α-Al2O3 (R-3c), interstitial C, charge +1, spin 1/2, about C1 symmetry, nucleus: Al with 6 O at 1.84 to 2.03 Å, 2.5 Å from the atom with the most spin / HSE06 (remark: this charge is never the stable one; the isotropic part lacks core polarization) / ²⁷Al isotropic hyperfine coupling constant 18.1 MHz / ²⁷Al anisotropic hyperfine constant b (A∥ = a + 2b) 1.44 MHz